Pt<sub>3</sub>Ni<sub>4</sub> intermetallic in C2/m, opposite spins on successive (010) layers / DFT-PBEsol (remark: doubtful) / density of states within about 0.4 eV of the Fermi level 1.920 states/eV per atom
marcasite-type FeSe2 in Pnnm / GW (G0W0@PBEsol) / calculated band gap 0.7 eV [observed: band gap 0.9 eV]
Rb3Au3Sb2 in R-3m / RPBE (remark: doubtful: it includes the strain energy of another functional's geometry) / formation energy -0.5 eV/atom
2H-WSe2 in P63/mmc / B3PW91 / calculated band gap 1.8 eV [observed: band gap 1.2 eV (layer-type)]